Crystal  Space group  Case  Functional  Remark  Result
ZrSi2  No. 63  magnesium diffusing by the vacancy mechanism, on Si's site, paired with a Si vacancy, axes c < a < b  PBEsol on r2SCAN geometries  not checked against measurements  Eb(solute–vacancy), with Eb > 0 for attraction -0.14 eV
4H-SiC(0001), with one OH on each top Si atom  -  ordered monolayer of the aminosilane C16H34F3NSi (O-H* + R-SiMe2(NMe2) → O-SiMe2R* + HNMe2, R = 12,12,12-trifluorododecyl), surface density 3.05 molecules per nm², 1 in each cell  rev-vdW-DF2  not checked against measurements; on the hexagonally stacked one of this polytype's two terraces; the reference surface relaxed to a lower form  SAM formation energy per molecule vs the unfunctionalized surface and gas-phase precursor (negative if exothermic) -0.93 eV; monolayer formation energy per unit area from the uncoated surface and the gas (negative if favourable) -2.8 eV/nm²
bare amorphous Al2O3  -  one impact of a neutral 35 eV Ar atom, 0° incidence, aimed 0.1 Å from the midpoint of the widest opening between the uppermost atoms, line of flight 0.60 Å from an O atom lying 1.6 Å beneath the top and 1.78 Å from an Al atom lying 1.7 Å beneath the top, T_slab = 0 K  r²SCAN  not checked against measurements; one trajectory, not a mean; a learned potential made the glass  net impact-induced energy change after slab relaxation, counting departed species at rest and taking the unimpacted slab plus free projectile as zero 2.17 eV
H–I bond cleavage (HI* → H* + I*) on the O-covered (14.5 atoms/nm²) Si termination of tetragonal WSi2(112)  -  lateral cell area: 1.24 nm²  rev-vdW-DF2  this method missed its lab check on clean surfaces' barriers; the surface itself rearranges; the layer has a lower arrangement that the search missed; the barrier may be too high, as the path starts above the reactants' lowest state; the layer rearranges into a higher form than its reference, and a lower one may exist; may include a further rebuilding of the surface  energy barrier for the surface reaction from the adsorbed initial state 1.96 eV
wurtzite GaN  No. 186  Rh_i, charge +1, spin 1, about C3v symmetry, nucleus: N with 4 Ga at 1.94 to 1.95 Å, 5.52 Å from the atom with the most spin, mean of 3 alike  HSE  -  ¹⁴N A-tensor eigenvalue of smallest magnitude 1.02 MHz; nitrogen-14 hyperfine interaction tensor eigenvalue with the middle absolute value 1.02 MHz; largest-magnitude principal component of the nitrogen-14 hyperfine interaction 1.58 MHz; part of the ¹⁴N hyperfine constant a_iso due to core-electron spin polarization -0.14 MHz
dissociation of adsorbed Si2Cl6 into adsorbed SiCl2SiCl3 and Cl on the Co/Si-terminated CoSi2(110) surface  -  -  harmonic transition-state theory on r2SCAN+rVV10//rev-vdW-DF2  the same calculation in rev-vdW-DF2 missed its lab check on barriers; DFT didn't follow the whole path  log10(kf/s⁻¹) at 200 °C 7.6; log10(kf/s⁻¹) at 300 °C 8.4; log10(kf/s⁻¹) at 400 °C 8.9; log10 kb (s⁻¹ per site, unit coverages) at 300 °C -3.1; log10 of the probability of reaction per surface impingement from the gas at 300 °C -3.1
indium gallium oxide (amorphous, 1 In per 5 Ga)  -  O atom (neighbours Ga at 1.87 Å (which has 5 O), In at 2.04 Å (4 O), In at 2.07 Å (6 O); 2.73 Å from the defect) at interstitial H (charge -1; as H on metal; nearest metals Ga at 1.6 Å, In at 2.0 Å, In at 3.3 Å, Ga at 3.4 Å and Ga at 3.5 Å)  HSE06 on r2SCAN geometries  such values missed their lab check; a learned potential made the glass; usually not the lowest form at this charge  ¹⁷O quadrupole coupling C_Q (eQV_zz/h) 6.42 MHz; quadrupolar asymmetry parameter ηQ 0.28
AlAs  No. 216  [111] tensile test at a constant confining pressure of 4 GPa, other stresses relaxed, stress and strain measured from the hydrostatically compressed state  r²SCAN  -  lateral strain in the [1-10] direction at 15% elongation -2.3 %; lateral strain in the [1-10] direction at 17.5% elongation -2.4 %; lateral strain in the [1-10] direction at 20% elongation -2.5 %; lateral strain in the [1-10] direction at 22.5% elongation -2.5 %
HfC  No. 225  antimony diffusing by the vacancy mechanism, substitutional on the Hf site, paired with a Hf vacancy, chemical potentials limited by the elemental phases or spontaneous vacancy formation, competing compounds neglected  r²SCAN  this method missed its lab check; a lower path may be missing; diffusion in real samples may be far faster  diffusion activation energy at the equilibrium vacancy concentration under Hf-rich conditions 11.68 eV; diffusion activation energy at the equilibrium vacancy concentration under C-rich conditions 10.23 eV
reconstructed, initially clean β-Si3N4(0001) surface with 5.3 adsorbed Cl atoms per nm²  -  A = 1.50 nm² per surface cell  r2SCAN+rVV10  a rebuilt layer, which a real surface needn't reach  broken backbonds per supercell 13
AlSb(110) clean surface  -  neutral Ge atom on Al's site, lateral cell area of 1.61 nm²  r2SCAN+rVV10  -  average bond length between Ge in the outermost atomic layer and its host neighbors 2.66 angstrom; average Ge–host bond length for Ge in the second atomic layer 2.71 angstrom; mean distance from Ge in the third atomic layer to its bonded host neighbours 2.70 angstrom; mean length of the Ge atom's bonds to the host in the fourth atomic layer 2.73 angstrom; average bond length between a Ge atom in the sixth atomic layer and its host neighbors 2.74 angstrom
CoCp(CO)2 adsorbed on bare wurtzite ZnO(10-10)  -  non-dissociative adsorption, θ = 0.75 nm⁻²  r2SCAN+rVV10  -  minimum Co-Zn distance between adsorbate Co and surface Zn 2.41 angstrom; minimum O-Zn distance between adsorbate O and surface Zn 2.08 angstrom; minimum C-O distance between adsorbate C and surface O 1.36 angstrom; largest adsorption-induced change in Co-C bond length 0.177 angstrom; largest adsorption-induced change in C-O bond length 0.093 angstrom; largest change in d(C–C) from the free to the adsorbed molecule 0.023 angstrom
the aqueous cleavage of the Si-Sb bond of SiH2(OH)-SbH2 (a cluster model of antimony-doped silicon) by HF with H3O⁺  -  3 further explicit waters, etchant at 1 mol/L, its parts already together, an alternative to the lowest path found, associative path  LC-ωPBE-D3(BJ)/SMD//B3LYP-D4  this method missed its lab check  activation free energy at 25 °C (largest rise from the reactants or any earlier minimum) 90.6 kJ mol⁻¹
the reaction ZrCp2* + H* → Zr(Cp)* + CpH* on Al-terminated D023-ZrAl3(110)  -  -  rev-vdW-DF2  this method puts whole depositions too far uphill  ΔrE for separately adsorbed species -0.22 eV
Si vacancy with 2 added H atoms near the Si2N2O/Si(001) interface  -  at a depth of 3.5 Å in the Si from interface 1  HSE  one site in one model; a broken-symmetry spin state; an unsure charge correction; not checked against measurements  energy of passivation with H2 molecules as the source or sink of atoms (EF midway between the Si VBM and CBM, negative if exothermic) -2.71 eV
SiO2/Si(001) (biaxial strain: 1.5%, compressive)  -  Si atom (bonded to 3 O at 1.62 to 1.64 Å and 1 Si at 2.39 Å; 1.5 Å from the defect's centre; 1.3 Å into the amorphous SiO2 from the interface) at an O vacancy (charge 0; 2.7 Å into the amorphous SiO2 from the interface) in a stack  HSE  one small model of the interface  Si IAO charge (ground state) 1.38 e
Ag  No. 225  C bound to a monovacancy, equilibrated vacancies, P_CH4 = P_H2 = 1 bar, provided no compound phase forms  RPBE on rescaled r2SCAN geometries  not checked against measurements; a site further from the vacancy may bind it more  log10 of the carbon solubility (atoms per host atom) at 100 °C -69.1; log10 of the carbon solubility (atoms per host atom) at 400 °C -35.4; log10 of the carbon solubility (atoms per host atom) at 800 °C -19.6
SrO-terminated tetragonal SrTiO3(001), initially clean, with 9.9 HF nm⁻² adsorbed  -  removal of one surface atom as SrF2(g), A = 1.21 nm² per surface cell  r2SCAN+rVV10  not checked against measurements; a rebuilt layer, which a real surface needn't reach; an upper bound  lowest removal energy found among the sites, with any ligands supplied by the surface 4.65 eV
aqueous [Ba(C2H3O2)(H2O)8]⁺  -  tricapped trigonal prismatic, singlet, ligand bound by 1 carboxyl O; ligand, in any protonation state: acetate  B3LYP-D4/C-PCM with no outer waters  -  maximum harmonic frequency ω_max 3851 cm^-1
gas-phase ligand exchange Co(EtCp)2 + AlH3 → CoH(EtCp) + AlH2(EtCp)  -  -  ωB97M-V//ωB97X-D3(BJ)  not checked against measurements  H(TS) − H(separated reactants) at 298 K, quartet path, step 1 of 2 -11.7 kJ mol⁻¹
reaction Cu(CF3C(O)CC(CF3)O)(cod)* → Cu(cod)* + CF3C(O)CC(CF3)O* on Al/Cu-terminated θ-CuAl2(101)  -  cod: 1,5-cyclooctadiene  r2SCAN+rVV10//rev-vdW-DF2  the same calculation in rev-vdW-DF2 missed its lab check; the saddle has no imaginary mode on a rigid slab  energy barrier for the surface reaction from the adsorbed initial state 0.24 eV
Ru  P6$_3$/mmc, #194  Al-F complex (substitutional Al and off-center substitutional F on two Ru sites), 3.46 Å pair in a 96-site cell, parent sites 3.79 Å apart, 2 host atoms common to both first shells, F–Ru coordination number 3  r²SCAN  this method missed its lab check on indium's pairs in Cu and Ag; may include binding to the vacancy beside F; the interaction reaches far, so further shells and periodic images may matter  pair binding energy (positive when binding is favorable) -0.043 eV
HfZrO4  Pc  Sr on Hf's site next to interstitial H, polar orthorhombic phase, Hf and Zr in alternate (001) planes, charge -1, atom: O with 1 H at 0.97 Å, 1 Hf at 2.10 Å, 1 Zr at 2.26 Å and 1 Sr at 2.43 Å, 1.0 Å from the defect  r²SCAN  -  ground-state Bader charge of O -1.36 e; change in O Bader charge relative to the perfect crystal -0.04 e
additional sodium atom in the amorphous Ir45Ta55 matrix  -  largest interstitial voids as initial sites, relaxed, arithmetic mean over sites  r²SCAN  this method missed its lab check; a learned potential made the glass; single hops understate the barrier to diffusion  lowest hopping barrier (single jump) 1.55 eV